We ran HSE06 hybrid DFT on Os on Ti's site in tetragonal SrTiO3 (I4/mcm) (charge 0, spin 1, about C1 symmetry, nucleus: Os with 6 O at 1.93 to 2.00 Å, part of the defect and with the most spin) (remark: transition-metal guests' couplings missed their lab check; some of the distortion may be the host's own; the orbital term is left out, and may be large; the isotropic part lacks core polarization; in a test radical the isotropic part was over 25% off the all-electron value) and found that its dipolar hyperfine coupling constant T of ¹⁸⁹Os (A∥ = A_iso + 2T) is 39.0 MHz.